Formula  Symmetry  Case  Theory  Remark  Substitution energy [eV]
Mo1 N2 Zr1  R-3  point defect Hf_Zr (site 2 of 2), 1/12 substitution  DFT-r2SCAN  doubtful  -0.07